Simulation summary

* ordered Sr0.5Ca0.5Br (space group R-3m), -3% strain applied along the [1-100] axis: HSE06 hybrid DFT density of electronic states g(E) within roughly 0.2 eV on either side of the Fermi level 0.322 states/eV per atom, ⟨vF⟩ 4.459 10⁵ m/s, E_strained − E_unstrained 2.293 meV atom⁻¹, tension-positive uniaxial stress -0.532 GPa
* La2CoSn (space group R3m): vdW-DF3-opt1 density of electronic states g(E) within roughly 0.2 eV on either side of the Fermi level 0.919 states/eV per atom, ⟨vF⟩ 2.412 10⁵ m/s
* intermetallic MnAu5 (space group Cmmm), in the unit cell of MnPd5: HSE03 theoretical bandgap energy 0.00 eV
* intermetallic MnCo2Al (space group Fm-3m), +1.6% biaxial strain in (001), no Poisson relaxation: DFT (PBEsol) (remark: without LO-TO splitting) highest-frequency Γ mode without LO–TO splitting 343 cm-1